Calculated properties

InFeB<sub>2</sub>O<sub>6</sub> (space group R-3, No. 148), -1% uniaxial strain parallel to [11-20] | r2SCAN (remark: not the ground state) | V/N: 9.7 Å³/atom
ordered Mg<sub>0.8</sub>Hg<sub>0.2</sub>S<sub>0.4</sub>Se<sub>0.6</sub> (space group R3m, No. 160) | AM05 | V/N: 25.9 Å³/atom